First-principles data

rev-vdW-DF2 gives a 2D sheet of orthorhombic TlF (space group Pbcm, #57) (1 layer) a conduction band minimum below the vacuum level of 2.34 eV.
vdW-DF-cx predicts that Si substituting for V in D022 VAl3 (space group I4/mmm) (1 in 9) (remark: doubtful: it includes the strain energy of another functional's geometry) has a substitution energy E_sub of 2.96 eV.
r²SCAN+rVV10 predicts that a Ga dopant on a Cd site (Ga_Cd) in wurtz-stannite Ag₂CdSiS₄ (1 in 4) has a net spin magnetisation per cell of 0.965 Bohr magnetons and a maximum atom-resolved spin moment of 0.231 Bohr magnetons.
MACE-MPA-0 (machine-learned potential) gives monoclinic BaSr₂Zn₃O₆ (space group C2, #5) a ΔEf of -2.18 eV/atom.
HSE06+D3 predicts that orthorhombic ordered TlOCl₀.₅Br₀.₅ (space group Pmm2, #25) has an average volume per atom of 22.3 Å³/atom.
r²SCAN gives an O dopant on a N site (O_N) in rhombohedral ordered Hf₀.₅Ti₀.₅N (space group R3̄m, #166) (1 in 14) a unit cell dimension a of 3.120 Å, a unit-cell parameter c of 15.14 Å, an average bond length at the dopant site (6 nearest neighbors) of 2.294 Å and a relative variation of the volume per atom of 0.246 %.
HSE06 gives tetragonal Ba₂Sr₂Zn (110) (space group I4/mmm, #139) (8.7 Å film) (remark: doubtful: it includes the strain energy of another functional's geometry) a surface energy σ of 0.36 J m-2.
r²SCAN gives a neutral C interstitial in Rh3Zn (space group P63/mmc) (24-atom cell) a mean density of states in a window of roughly ±0.4 eV centred on EF of 0.935 states/eV per atom.